{"compound": "non-crystalline InGaZnO₄ formed by cooling at 3 kelvin per picosecond", "system": "O vacancy (charge +1; the missing O was bonded to 2 In, 1 Ga and 1 Zn; nearest metals Ga at 1.5 Å, Zn at 2.0 Å, In at 2.1 Å, In at 2.6 Å and Zn at 3.3 Å)", "method": "HSE06", "remark": "not checked against measurements; a learned potential made the glass", "E(q) − [E(q+1) + E(q−1)]/2 (positive means charge state q is never stable) [eV]": 0.38}
{"compound": "HfO2/SiO2 on Si(001) (model 2)", "system": "mean line of the regular Si atoms inside the Si in a stack", "method": "PBEsol ΔSCF on HSE06 geometries", "remark": "one small model of the interface", "BE(Si 2p) from the valence-band edge EV of Si after calibration against a single measured line [eV]": 99.61}
{"compound": "amorphous Al2O3 with 7.2 OH per nm²", "system": "MoOCl4 adsorbed on a full inhibitor layer of aniline (bound by aniline + OH* → C6H6N* + H2O; 4.5 per nm²), 1.11 nm² cell", "method": "transition-state theory on rev-vdW-DF2//r2SCAN+rVV10", "remark": "not checked against measurements; one patch of a glass that a learned potential made; the adsorbed precursor is ionized, so this holds only at about one per cell; the slab has a lower form; with estimated vibrations", "Arrhenius activation energy for molecular desorption (400 °C) [eV]": 0.52, "log10 of the molecular desorption rate constant in s⁻¹ at 250 °C": 11.2, "log10 of the molecular desorption rate constant in s⁻¹ at 400 °C": 12.4, "log10 of the molecular desorption rate constant in s⁻¹ at 550 °C": 13.1}
{"compound": "near-interface regular Al–O bond, a-Al₂O₃ on a-In₃GaZn₂O₈", "system": "0.0 Å into the amorphous Al2O3 from interface 1, total charge 0, reaction: among the atoms of Al-O + H2, a step that breaks In-O, In-O, Zn-O, O-Al, O-Al, Al-O and H-H and forms Ga-H, Ga-O, In-H, Zn-O, Zn-O, O-Al, O-H and Al-O", "method": "r2SCAN+rVV10", "remark": "one path at one site in one model; a more direct path may be much lower; may include a change elsewhere in the stack; not checked against measurements", "energy of the transition state with respect to the neutral site plus free H₂ [eV]": 3.07}
{"compound": "Ga(OH)₂(H₂O)-OSi(OH)₃ + HF₂⁻ reaction in water (Ga–O bond breaking, Ga silicate cluster model)", "system": "3 additional explicit waters, etchant concentration 1 mol/L, via initial coordination of the entering group to the metal", "method": "B3LYP-D4/C-PCM", "remark": "this method missed its lab check; the metal has fewer neighbors than in many solids, so may react far more easily than its film; the metal may hold too few waters; ωB97M-V's barriers on metals are below measured ones; forms with a further bridge, which can be much lower, were left out", "Gibbs free energy at 25 °C of the upper point relative to the lower point (points taken from the ωB97M-V barrier) [kJ/mol]": 29.7}
{"compound": "gaseous Rh(Me-amd)(C2H4)2", "system": "Me-amd: N,N'-dimethylacetamidinato", "method": "PBE0-D3(BJ)", "electric dipole moment [D]": 2.42, "HOMO eigenvalue [eV]": -5.70, "computed frontier orbital energy gap [eV]": 4.93, "zero-point vibrational energy (ZPVE) [kJ/mol]": 629.8, "S°_298 [J/(mol K)]": 513, "harmonic IR peak position of the most intense band [1/cm]": 1568}
{"compound": "wurtzite AlN with 8.33% Ca and 8.33% Ti on the cation sublattice", "system": "(0001) film, -3% epitaxial strain, one Al₄₀Ca₄Ti₄N₄₈ SQS supercell, single-domain state", "method": "LDA", "remark": "not checked against measurements", "stress-form piezoelectric constant (e33) [C m⁻²]": 1.18, "stress-form piezoelectric constant (e31) [C m⁻²]": -0.72, "stress-form piezoelectric constant (e15) [C m⁻²]": -0.59, "e31,f piezoelectric coefficient of a substrate-clamped film [C m⁻²]": -1.14}
{"compound": "fluorine in-diffusion at Ru(0001)", "system": "1.7 F atoms/nm², from its most stable site on the surface to that 2.15 to 4.3 Å deep", "method": "RPBE on rescaled rev-vdW-DF2 geometries", "remark": "not checked against measurements", "overall activation barrier Ea (not ZPE-corrected) [eV]": 7.73}